DFT results

r²SCAN gives PdMg2Sc2 [I4/mmm] an E_surf for the lowest-energy termination of the most easily formed face of 0.77 J/m² and a work function Φ for the most stable facet and termination of 2.95 eV.

r2SCAN+rVV10 gives NaCl-type LaAs an E_surf for the lowest-energy termination of the most easily formed face of 0.77 J/m² and a work function Φ for the most stable facet and termination of 3.85 eV.

r²SCAN gives PtSc2Si [Amm2] an E_surf for the lowest-energy termination of the most easily formed face of 1.47 J/m².

r²SCAN gives Ga3Ca2 [Fdd2] an E_surf for the lowest-energy termination of the most easily formed face of 0.66 J/m² and a work function Φ for the most stable facet and termination of 2.86 eV.

r²SCAN predicts that Zr4AsTe5 [C2/m] has an E_surf for the lowest-energy termination of the most easily formed face of 0.26 J/m² and a work function Φ for the most stable facet and termination of 4.62 eV.

r²SCAN predicts that IrZr2Hf [I-42m] has an E_surf for the lowest-energy termination of the most easily formed face of 1.67 J/m².

r2SCAN+rVV10 gives YMnSi [P4/nmm] an E_surf for the lowest-energy termination of the most easily formed face of 1.22 J/m² and a work function Φ for the most stable facet and termination of 2.81 eV.

r²SCAN gives La3AlSn3 [Cmcm] an E_surf for the lowest-energy termination of the most easily formed face of 0.66 J/m².

r²SCAN predicts that Ti6O [P-31c] has an E_surf for the lowest-energy termination of the most easily formed face of 2.05 J/m² and a work function Φ for the most stable facet and termination of 4.04 eV.

r2SCAN+rVV10 gives Zn4La3Si4 [Immm] an E_surf for the lowest-energy termination of the most easily formed face of 1.15 J/m² and a work function Φ for the most stable facet and termination of 3.67 eV.

r²SCAN predicts that SnNi4Sc [F-43m] has an E_surf for the lowest-energy termination of the most easily formed face of 1.27 J/m² and a work function Φ for the most stable facet and termination of 4.61 eV.

r²SCAN gives CoScC2 [P4/nmm] an E_surf for the lowest-energy termination of the most easily formed face of 1.55 J/m².

r²SCAN predicts that ScCd2 [P6/mmm] has an E_surf for the lowest-energy termination of the most easily formed face of 0.89 J/m² and a work function Φ for the most stable facet and termination of 4.00 eV.

r²SCAN gives Hf3AlN [Cmcm] an E_surf for the lowest-energy termination of the most easily formed face of 1.95 J/m² and a work function Φ for the most stable facet and termination of 3.94 eV.

r²SCAN gives GaOsSc2 [P4/mmm] an E_surf for the lowest-energy termination of the most easily formed face of 0.91 J/m² and a work function Φ for the most stable facet and termination of 3.01 eV.

r2SCAN+rVV10 gives GaSc3C3 [Pmma] an E_surf for the lowest-energy termination of the most easily formed face of 1.36 J/m² and a work function Φ for the most stable facet and termination of 3.28 eV.